First-principles data

| Formula | Case | Method | Remark | log10[uptake rate on Mo(110) / uptake rate on SiO2] at 250 °C | log10[uptake rate on Mo(110) / uptake rate on SiO2] at 400 °C | log10[uptake rate on Mo(110) / uptake rate on SiO2] at 550 °C |
|---|---|---|---|---|---|---|
| clean Mo(110) vs. amorphous SiO2 with 4.1 OH/nm² | initial uptake of MoCl5 after the inhibitor 1,3-dimethylimidazol-2-ylidene (100 Pa; a layer with a one-molecule gap in each cell wherever it stays), gas-phase precursor at a pressure of 10 Pa | transition-state theory on optB88-vdW//r2SCAN+rVV10 (no better than guessing on published processes) | r2SCAN+rVV10 missed its lab check on sticking probabilities; first steps on ideal surfaces, not a film's selectivity; one patch of a glass that a learned potential made; the slab has a lower form; this approach missed its lab check on selectivity; uptake on Mo(110) may be too high; uptake on SiO2 may be too low | 0.0 | 0.4 | 1.0 |